| Compound | System | Theory | Remark | Result |
|---|---|---|---|---|
| substitutional Ge at the Ni site 3.3 Å below the Ni/Si-terminated NiSi(010) surface | axes b < a < c | BEEF-vdW on rescaled rev-vdW-DF2 geometries | the same calculation in rev-vdW-DF2 missed its lab check on pure metals | E_sub (Ge from Ge(s), Ni to FM Ni(s)) 3.00 eV; segregation energy relative to the equivalent site 5.0 Å below the surface (negative if this site is favored) -0.10 eV |
| the reaction Ru(acac)2(CO)2* → Ru(acac)2(CO)* + CO* on Ru(10-15) | acac: acetylacetonate | harmonic transition-state theory on optB88-vdW//rev-vdW-DF2 | the same calculation in rev-vdW-DF2 missed its lab check on barriers; no saddle, as the path falls straight to the products | log10 of the rate constant of the forward reaction in s⁻¹ at 200 °C 13.0; log10 of the rate constant of the forward reaction in s⁻¹ at 300 °C 13.1; log10 of the rate constant of the forward reaction in s⁻¹ at 400 °C 13.1; log10 of the reverse rate coefficient in s⁻¹ per surface site at 300 °C, for unit coverages of the reacting species -8.1; log10 of the reactive sticking probability at 300 °C 0.0 |
| low quartz (silica) | C_Si–Zr_Si pair, charge -1, spin 1/2, about C1 symmetry, nucleus: Si with 4 O at 1.61 to 1.63 Å, 2.57 Å from the atom with the most spin | r²SCAN on HSE06 geometries | a lower, rearranged state exists | spin density integrated over the atom's Voronoi cell 0.001 electrons |
| gas-phase protolysis Ni(dmap)2 + CH3OH → Ni(CH3O)(dmap) + Hdmap | Hdmap: 1-dimethylamino-2-propanol, dmap: 1-dimethylamino-2-propoxide | PBE0-D3(BJ)//ωB97X-D3(BJ) | the same calculation in ωB97M-V missed its lab check on transition metals' reaction enthalpies | enthalpy of reaction at 298 K 75.2 kJ/mol |